First-principles data

diamond cubic Si (space group Fd-3m), interstitial Tc, charge -1, spin 1, about Td symmetry, nucleus: Si with 4 Si at 2.36 Å, 6.08 Å from the atom with the most spin, mean of 24 alike by r2SCAN on HSE06 geometries (remark: sensitive to the k-mesh; the isotropic part lacks core polarization) -> Fermi-contact hyperfine coupling a for silicon-29 -3.17 MHz, ²⁹Si anisotropic HFCC A_aniso (A∥ = A_iso + 2A_aniso) -0.33 MHz
β-trisilicon tetranitride (space group P6_3/m, No. 176), vacancy-vacancy pair (V_Si–V_N), charge +1, spin 1, on the N site with 3 Si at a mean 1.73 Å, about C1 symmetry, nucleus: Si with 4 N at 1.71 to 1.74 Å, 3.25 Å from the atom with the most spin, mean of 2 alike by hybrid DFT (HSE06) (remark: the isotropic part lacks core polarization) -> Fermi-contact hyperfine coupling a for silicon-29 15.1 MHz, ²⁹Si anisotropic HFCC A_aniso (A∥ = A_iso + 2A_aniso) -0.66 MHz